Computed values

[DFT (r2SCAN)] monoclinic FeHf₂Si₂ (C2/m, monoclinic), silicon-site arsenic (next to 1 Fe, 7 Hf and 1 Si), on 1 of 12 sublattice sites: lattice constant a = 9.717 Å, lattice constant b = 3.883 Å, lattice constant c = 9.352 Å, mean distance from the doped site to its 9 nearest neighbours = 2.717 Å, change in volume per atom = 0.266 %
[r²SCAN+SOC] orthorhombic MoNbSi (Pnma, orthorhombic), neutral molybdenum vacancy defect, 24-atom supercell, referenced to the pure elements (remark: doubtful: it includes the strain energy of another functional's geometry): formation energy = 1.43 eV
[DFT (r2SCAN)] LaIrIn2 (Cmcm), (001) surface, 8.1 Å film: density of states within about 0.2 eV of the Fermi level = 0.695 states/eV per atom
[hybrid DFT (HSE06)] tetragonal Ga₄N₂AsSb (P4̄m2, tetragonal), neutral gallium antisite on the antimony site, 32-atom supercell, referenced to the pure elements (remark: doubtful: it includes the strain energy of another functional's geometry): formation energy = -0.48 eV
[DFT-PBEsol] dhcp Al, neutral vacancy (site 1 of 2), 36-atom supercell, referenced to the pure elements: formation energy = 0.78 eV
[hybrid DFT (HSE06)] K2PtTeSe (C2/m): volume = 30.3 Å³ per atom
[SCAN+rVV10] monoclinic Po₂Bi₂Se (C2/m, monoclinic): computed band gap = 0.00 eV
[r²SCAN+rVV10] tetragonal W₂SrBaO₈(100) slab (I4̄m2, tetragonal), t_film = 3.9 Å: ionization energy = 7.38 eV